Calculated properties

Formula, Symmetry, System, Functional, Remark, Result, measured
Hg2Cd3S3Se2(11-20) surface, R3m, 4.3 Å film, PET-MAD-S 1.6 (machine-learned potential), -, E_surf 0.28 J/m^2, -
rock-salt indium mononitride(110) surface, -, 9.8 Å film, PBEsol, -, E_surf 1.66 J/m^2, -
ScSb3Se4Te2, Cm, "neutral Se vacancy (next to 3 Sb and 3 Sc), 30-atom cell, from the pure elements", PET-OMat-S+D3(BJ) (machine-learned potential), -, E_form 2.48 eV, -
AlGa2As3, Cm, "neutral antisite Ga on the As sublattice (next to 1 Al and 3 Ga), 30-atom cell, from the pure elements", PET-OMAD-S (machine-learned potential), -, E_form 2.22 eV, -
B20 nickel monosilicide(001) surface, -, 9.0 Å film, PBE, -, vacuum work function 4.72 eV, NiSi (Pnma): work function 4.82 eV
BiSbTe3, R3m, "nanosheet, 1 layer", HSE06@PBE, -, calculated E_g 1.22 eV, -
Mg8As4BrCl3, R-3m, -, SevenNet-0 (machine-learned potential), -, E_f -0.99 eV atom⁻¹, -
Cd4SSeTe2, Cm, -, PBEsol, -, a 14.62 Å; lattice constant b 4.401 Å; lattice parameter c 7.623 Å; density ρ 5.608 g/cm³; mean nearest-neighbor separation 2.626 Å; angle β between the conventional lattice vectors a and c 100.0 °, -
TiMoS4, P-6m2, "N substituting for S (next to 3 Ti), 1 in 16", PET-OMAD-S (machine-learned potential), doubtful: it includes the strain energy of another functional's geometry, substitution energy 0.70 eV, -
Pd2SrAs2(100) surface, I4/mmm, 4.4 Å film, r2SCAN, -, E_surf 0.76 J/m^2, -
columbium(110) surface, -, 14.0 Å film, PBEsol, doubtful: it includes the strain energy of another functional's geometry, E_surf 2.44 J/m^2, "Nb (Im-3m): mean surface energy 2.1 J/m² (high temperature, near melting point)"
AlB2-type lutetium disilicide, -, "neutral Lu monovacancy, 36-atom cell, Si-rich", optB88-vdW, doubtful: it includes the strain energy of another functional's geometry, E_form 1.36 eV, -
Au2Ti(110) surface, I4/mmm, 9.7 Å film, PBEsol, -, net magnetization 0.00 μB per atom, -
Zn2CdMg3O6, Cm, -, PBEsol, -, volume per atom 10.2 Å^3/atom, -
KH, Fm-3m, "(001) surface, 16.8 Å film", PBEsol, -, geometric slab thickness excluding atomic radii 14.03 Å, -
CrNaSe2, R-3m, "Mg-for-Cr substitution, 25% Mg", r2SCAN+rVV10, "doubtful: the moment doesn't fit the electron count, so bands are partly filled on this k-mesh", net spin magnetic moment per cell 8.418 μB; largest atomic spin magnetic moment 2.925 μB, -